- Nd-Au-In compound NdAuIn (P-62m), (0001) surface plane, Au2In3-terminated, with Nd3Au beneath: DFT (r2SCAN) E_vac − EF 4.30 eV